reaction Ru(CH2CHCHCH2)(PhEt)* → Ru(CH2CHCHCH)(PhEt)* + H* on Ru(0001) precovered with 7.5 NH per nm², 1.59 nm² cell, PhEt: ethylbenzene
functional: harmonic transition-state theory on r²SCAN+rVV10//rev-vdW-DF2
remark: the same calculation in rev-vdW-DF2 missed its lab check on clean surfaces' barriers; an adsorbate's ring lies on the surface, and has nearly left its metal; the layer has a lower arrangement that the search missed; the barrier may be far too high, as the path may not begin at the reactant's lowest pose; may be too fast, as any rise to the separated fragments isn't counted
log10 of the forward rate constant in s⁻¹ (200 °C): 2.4
log10 of the forward rate constant in s⁻¹ (300 °C): 4.4
log10 of the forward rate constant in s⁻¹ (400 °C): 5.8

reaction TiCpCl3* + SiH3* → TiCpCl2* + SiH3Cl* on Si/Ti-terminated C54-TiSi2(131) (axes a < b < c)
functional: harmonic transition-state theory on rev-vdW-DF2
remark: this method missed its lab check on barriers; a much lower path may exist
log10 of the forward rate constant in s⁻¹ (200 °C, per site at unit coverages): -8.7
log10 of the forward rate constant in s⁻¹ (300 °C, per site at unit coverages): -5.0
log10 of the forward rate constant in s⁻¹ (400 °C, per site at unit coverages): -2.4
log10 of the backward rate constant in s⁻¹ (300 °C, per site at unit coverages): -8.3

Hf(CH3)* → Hf* + CH3* (HfSi(210), b < c < a, Si-terminated)
functional: harmonic transition-state theory on optB88-vdW//rev-vdW-DF2
remark: the same calculation in rev-vdW-DF2 missed its lab check on barriers
log10 of the forward rate constant in s⁻¹ (200 °C): -1.6
log10 of the forward rate constant in s⁻¹ (300 °C): 0.9
log10 of the forward rate constant in s⁻¹ (400 °C): 2.7
log10 of the backward rate constant in s⁻¹ (300 °C, per site at unit coverages): 11.0

step Mo((CH3)3CN)2(N(CH3)2)2* ⟶ Mo((CH3)3CN)2(CH3NCH2)(N(CH3)2)* + H* over Mo(110) bearing 9.1 × 10¹⁴ CO cm⁻², 1.75 nm² cell
functional: harmonic transition-state theory on r²SCAN+rVV10//rev-vdW-DF2
remark: the same calculation in rev-vdW-DF2 missed its lab check on clean surfaces' barriers; may be too fast, as any rise to the separated fragments isn't counted
log10 of the forward rate constant in s⁻¹ (200 °C): 8.7
log10 of the forward rate constant in s⁻¹ (300 °C): 9.5
log10 of the forward rate constant in s⁻¹ (400 °C): 10.1

reaction Cu(hfac)(cod)* + H* → Cu(cod)* + Hhfac* on Al-terminated θ-CuAl2(001) precovered with 13.7 H per nm², 1.83 nm² cell, Hhfac: hexafluoroacetylacetone (enol), cod: 1,5-cyclooctadiene, hfac: hexafluoroacetylacetonate
functional: harmonic transition-state theory on RPBE//rev-vdW-DF2
remark: the surface itself rearranges; the layer rearranges into a higher form than its reference, and a lower one may exist; an adsorbed state may be short-lived; it may split as it lands; may include a further rebuilding of the surface; only an estimate, as no saddle converged; may be too fast, as any rise to the separated fragments isn't counted
log10 of the forward rate constant in s⁻¹ (200 °C, per site at unit coverages): -7.2
log10 of the forward rate constant in s⁻¹ (300 °C, per site at unit coverages): -3.7
log10 of the forward rate constant in s⁻¹ (400 °C, per site at unit coverages): -1.2

elementary step HF* → F* + H* on the Al-terminated Al3Ti(110) surface bearing 15.0 pre-adsorbed F per nm², 1.4 nm² cell
functional: harmonic transition-state theory on optB88-vdW//rev-vdW-DF2
remark: the same calculation in rev-vdW-DF2 missed its lab check on clean surfaces' barriers; the surface itself rearranges; the layer rearranges into a lower form than its reference; the layer has a lower arrangement that the search missed; the barrier may be too high, as the path starts above the reactants' lowest state; counts from the reactant's rearranged layer; the top may be too high, as its layer is in a higher form than the reactant's; may include a further rebuilding of the surface; a lower path, on which other bonds change too, may exist; the saddle is mainly another motion than the bond's breaking
log10 of the forward rate constant in s⁻¹ (200 °C): -4.8
log10 of the forward rate constant in s⁻¹ (300 °C): -2.0
log10 of the forward rate constant in s⁻¹ (400 °C): -0.1

reaction Ni(Me-amd)2* + H* → Ni(Me-amd)* + HMe-amd* on Ni/Si-terminated NiSi(111) precovered with 2.6 H per nm², 1.54 nm² cell, HMe-amd: N,N'-dimethylacetamidine, Me-amd: N,N'-dimethylacetamidinate
functional: harmonic transition-state theory on RPBE//rev-vdW-DF2
remark: the layer rearranges into a higher form than its reference, and a lower one may exist; may be too fast, as any rise to the separated fragments isn't counted
log10 of the forward rate constant in s⁻¹ (200 °C, per site at unit coverages): 1.9
log10 of the forward rate constant in s⁻¹ (300 °C, per site at unit coverages): 3.9
log10 of the forward rate constant in s⁻¹ (400 °C, per site at unit coverages): 5.3

reaction NiCp2* + H* → Ni(Cp)* + CpH* on Ni(111)
functional: harmonic transition-state theory on optB88-vdW//rev-vdW-DF2
remark: the same calculation in rev-vdW-DF2 missed its lab check on barriers; the path may rise further; only an estimate, as no saddle converged
log10 of the forward rate constant in s⁻¹ (200 °C, per site at unit coverages): 5.0
log10 of the forward rate constant in s⁻¹ (300 °C, per site at unit coverages): 6.2
log10 of the forward rate constant in s⁻¹ (400 °C, per site at unit coverages): 7.0
log10 of the backward rate constant in s⁻¹ (300 °C, per site at unit coverages): -3.3

CF3C(O)CCO* → CC(CF3)O* + CO* on Rh(100)
functional: harmonic transition-state theory on optB88-vdW//rev-vdW-DF2
remark: the same calculation in rev-vdW-DF2 missed its lab check on barriers
log10 of the forward rate constant in s⁻¹ (200 °C): 7.8
log10 of the forward rate constant in s⁻¹ (300 °C): 8.8
log10 of the forward rate constant in s⁻¹ (400 °C): 9.4
log10 of the backward rate constant in s⁻¹ (300 °C, per site at unit coverages): 1.4

reaction Ir(CH2CHCHCH2)(Cp)* → Ir(Cp)* + CH2CHCHCH2* on Ir(211) precovered with 5.5 H per nm², 1.82 nm² cell
functional: harmonic transition-state theory on rev-vdW-DF2
remark: this method missed its lab check on clean surfaces' barriers; may be too fast, as any rise to the separated fragments isn't counted
log10 of the forward rate constant in s⁻¹ (200 °C): 11.4
log10 of the forward rate constant in s⁻¹ (300 °C): 11.7
log10 of the forward rate constant in s⁻¹ (400 °C): 12.0
log10 of the reaction probability per collision from the gas (300 °C, if the layer doesn't block it): 0.0

dissociation of adsorbed AlH2 into AlH* and H* on Al-terminated Ni2Al3(10-11)
functional: harmonic transition-state theory on rev-vdW-DF2
remark: this method missed its lab check on barriers
log10 of the forward rate constant in s⁻¹ (200 °C): 11.1
log10 of the forward rate constant in s⁻¹ (300 °C): 11.5
log10 of the forward rate constant in s⁻¹ (400 °C): 11.8
log10 of the backward rate constant in s⁻¹ (300 °C, per site at unit coverages): 9.5

the reaction HfNF3* → HfNF2* + F* on Hf/N-terminated HfN(100)
functional: harmonic transition-state theory on RPBE//rev-vdW-DF2
log10 of the forward rate constant in s⁻¹ (200 °C): 0.0
log10 of the forward rate constant in s⁻¹ (300 °C): 2.2
log10 of the forward rate constant in s⁻¹ (400 °C): 3.8
log10 of the backward rate constant in s⁻¹ (300 °C, per site at unit coverages): 5.7